## MgTi6S12 (space group C2/m)
r²SCAN results
imaginary part of the interband dielectric function at 0.5 eV: 1.6
imaginary part of the interband dielectric function at 0.75 eV: 0.46
imaginary part of the interband dielectric function at 1 eV: 5.1
imaginary part of the interband dielectric function at 1.25 eV: 6.8
imaginary part of the interband dielectric function at 1.5 eV: 7.2
imaginary part of the interband dielectric function at 2 eV: 11

## Na3POS3 (space group Cmc21)
r²SCAN results
B0: 30 GPa

## Ba3Rh4Zn4 (space group I-43m)
r²SCAN results
imaginary part of the interband dielectric function at 0.5 eV: 20
imaginary part of the interband dielectric function at 0.75 eV: 26
imaginary part of the interband dielectric function at 1 eV: 43
imaginary part of the interband dielectric function at 1.25 eV: 50
imaginary part of the interband dielectric function at 1.5 eV: 37
imaginary part of the interband dielectric function at 2 eV: 17

## Pd2Pt2In (space group C2/c)
r²SCAN results
remark: metallic, and in good metals electrons carry most of the heat
Pugh's ratio B/G: 4.05
longitudinal speed of sound: 4.15 km/s
shear-wave speed cs: 1.79 km/s
mean sound velocity vm: 2.02 km/s
characteristic Debye temperature Θ: 239 K
minimum lattice contribution to the thermal conductivity: 0.68 W/mK